formula; space group; case; functional; remark; highest optical phonon frequency at Γ [1/cm]
Mg4SSe3; R3m, no. 160; -; PBEsol; without LO-TO splitting; 364
TlMgInCl6; P312, no. 149; -; PET-MAD-S 1.6 (machine-learned potential); without LO-TO splitting; 288
Sc2SbBi; P63/mmc, no. 194; at 1.5 GPa; r2SCAN; without LO-TO splitting; 259
Si2CN4; Aea2; +0.75% shear strain between [001] and [100]; PBEsol; without LO-TO splitting; 2307
TiNbGe; I4/mmm, no. 139; -; PBEsol; without LO-TO splitting; 311
MoNi3; Pmmm; on the lattice of MoPt3; r2SCAN; without LO-TO splitting; 148
InGaSSe2; Cc, no. 9; -; r²SCAN+D3(BJ); without LO-TO splitting; 384
NbMo5PtCu; Pmm2; -; PBEsol; without LO-TO splitting; 305
NaAlTe2; P-4m2, no. 115; -; PET-MAD-S 1.6 (machine-learned potential); without LO-TO splitting; 360
Cd2Zn4Se4STe; P1, no. 1; -; PBEsol; without LO-TO splitting; 304
GeSc2Te4; R-3m, no. 166; -; r²SCAN+rVV10; without LO-TO splitting; 250
Hf2PdSi2; Immm, no. 71; -; HSEsol; without LO-TO splitting; 468
scandium orthoniobate; Cmc21, no. 36; +2.4% biaxial strain in the (001) plane, other dimensions held; r2SCAN; without LO-TO splitting; 934
YNbS4; C2/c, no. 15; -; MACE-MPA-0 (machine-learned potential); without LO-TO splitting; 366
CuAg3; Pm-3m, no. 221; -; WC; without LO-TO splitting; 208
HgGa4P4Se; R3m, no. 160; -; r2SCAN; without LO-TO splitting; 378